Simulation summary

We ran PET-OMAD-S (machine-learned potential) on ReAlGe in P4/nmm and found that its formation energy is -0.23 eV per atom. When GaAl2BP4 in Pmm2 is calculated with BEEF-vdW, the formation energy is -0.39 eV per atom. We ran PBEsol on CaLa in P4/nmm and found that its formation energy is 0.03 eV per atom. When CaNiGe in P4/nmm is calculated with PET-OMat-S (machine-learned potential), the formation energy is -0.54 eV per atom. We ran r²SCAN+rVV10 on Cs2TeO4 in I4/mmm (remark: doubtful: it includes the strain energy of another functional's geometry) and found that its formation energy is -1.58 eV per atom. When Ta5Pt in Cmmm is calculated with r²SCAN, the formation energy is -0.25 eV per atom. We ran MS2 on HfNb2N3 in P-6m2 and found that its formation energy is -1.42 eV per atom. When Mg5Zr3 in I4/mmm is calculated with vdW-DF2, the formation energy is 0.05 eV per atom. When K2WO2F4 in C2/m is calculated with HSE06, the formation energy is -2.58 eV per atom. We ran PBEsol on Ag6TeSe6 in R-3m and found that its formation energy is 0.04 eV per atom. We ran RPA@r²SCAN on Hf2MoPd in Fm-3m and found that its formation energy is -0.41 eV per atom. We ran r²SCAN on TiAlAg2 in Cmcm and found that its formation energy is -0.05 eV per atom.